1. GaZrSe [No. 129]: a learned potential ΔE from this crystal to the lowest-energy alternative found by structure search (both optimized with a machine-learned interatomic potential) 15 meV atom⁻¹
2. Tb2Ni3Be3 [No. 38]: a learned potential ΔE from this crystal to the lowest-energy alternative found by structure search (both optimized with a machine-learned interatomic potential) -9 meV atom⁻¹